Simulation summary

MoOF4(ads) → MoOF3(ads) + F(ads) on Mo(110) at a C2H5 precoverage of 3.6 nm⁻², surface cell area 1.12 nm² by r2SCAN+rVV10//rev-vdW-DF2 (remark: the same calculation in rev-vdW-DF2 missed its lab check on clean surfaces' barriers; the barrier may be too high, as the path starts above the reactants' lowest state) -> TS energy vs. gas-phase reactant -3.57 eV, transition-state destabilization relative to the clean surface, both energies referenced to the gas (positive = less stable) 0.53 eV
reaction Ir(C2H4)2(acac)* → Ir(C2H4)2* + acac* on Ir(211) precovered with 7.7 CO per nm², 1.82 nm² cell, acac: acetylacetonate by r2SCAN+rVV10//rev-vdW-DF2 (remark: the same calculation in rev-vdW-DF2 missed its lab check on clean surfaces' barriers; the barrier may be too high, as the path starts above the reactants' lowest state; DFT didn't follow the whole path) -> Ea from the adsorbed reactant 0.33 eV, TS energy vs. gas-phase reactant -1.19 eV
θ-Al2O3 (space group C2/m), Si on Al's site next to a vacancy of O, charge 0, spin 1/2, on the Al site with 4 O at a mean 1.77 Å and the O site with 3 Al at a mean 1.79 Å, about C1 symmetry, nucleus: O with 4 Al at 1.79 to 2.01 Å, 2.01 Å from the atom with the most spin by r2SCAN on HSE06 geometries -> eQV_zz/h at the ¹⁷O nucleus -1.14 MHz, atomic spin population (Voronoi partitioning) 0.048 electrons
SiH3N(CH3)2* splitting into N(CH3)2* and SiH3* on the (112) facet of tetragonal MoSi2, Si-terminated, with 1.8 C6H6 per nm² preadsorbed, surface cell area 1.65 nm² by harmonic transition-state theory on RPBE//rev-vdW-DF2 (remark: the barrier may be too high, as the path starts above the reactants' lowest state; the surface itself rearranges; any barrier to entering the layer is left out; may be too fast, as any rise to the separated fragments isn't counted) -> log10 of the unblocked reaction probability per gas-surface encounter at 300 °C (no blocking by the layer) -21.5
non-crystalline In–Ga–Zn oxide with [In]:[Ga]:[Zn] = 1:4:1, O atom (bonded to 1 In and 2 Ga at 1.81 to 2.13 Å), defect-free, melt-quenched sample 4 by r2SCAN meta-GGA (remark: such values missed their lab check; a learned potential made the glass) -> ¹⁷O quadrupolar coupling constant C_Q 6.52 MHz, electric field gradient asymmetry parameter 0.46
bond-breaking step CH3OH* → CH2OH* + H* on oxygen-precovered rhodium (111), 11.9 O nm⁻², surface cell area 1.01 nm² by harmonic transition-state theory on r2SCAN+rVV10//rev-vdW-DF2 (remark: the same calculation in rev-vdW-DF2 missed its lab check on clean surfaces' barriers; the barrier may be too high, as the path starts above the reactants' lowest state; any barrier to entering the layer is left out; the slab's lower magnetic state isn't used) -> log10 of the unblocked reaction probability per gas-surface encounter at 300 °C (no blocking by the layer) -3.7
bixbyite In2O3 (space group Ia-3), Zr on In's site next to a vacancy of In, charge -1, spin 1/2, on the In site with 6 O at a mean 2.18 Å and the In site with 6 O at a mean 2.19 Å, about C1 symmetry, nucleus: In with 6 O at 2.10 to 2.27 Å, 2.22 Å from the atom with the most spin by r2SCAN on HSE06 geometries (remark: this charge is never the stable one; the sign means little, as η is near 1) -> CQ(¹¹⁵In) 172 MHz
Si–Si bond breaking by HF attack on SiH(SiH3)2-SiH3 in water (cluster model for Si), no extra explicit H2O, [etchant] = 1 M, direct route, no adduct by ωB97M-V/SMD//B3LYP-D4 (remark: this method missed its lab check) -> ΔG of the reactant complex vs. separated reactants (25 °C) 17.9 kJ/mol, Gibbs energy of the transition state relative to the separated reactants (Si-F forming, Si-Si breaking and H transfer, 25 °C) 187.6 kJ/mol, Gibbs energy ΔG of the post-reactive complex relative to the reactants at infinite separation (25 °C) -67.6 kJ/mol